DFT (PBEsol) gives Ge on the Ta site in θ-tantalum nitride (P$\bar{6}$m2, no. 187) (remark: a doubtful electronic state; not checked against measurements) a ΔE^f (hydrostatic, ΔV/V$_{0}$ = -1.5%) of 27 meV, a ΔE^f (hydrostatic, ΔV/V$_{0}$ = +1.5%) of -37 meV, a ΔE$_{f}$ at -2% biaxial strain in the (001) plane of -138 meV, a ΔE$_{f}$ at +2% biaxial strain in the (001) plane of 21 meV, a ΔE$_{f}$ at -1% strain under uniaxial stress along [100] of -9 meV and a ΔE$_{f}$ at +1% strain under uniaxial stress along [100] of 20 meV.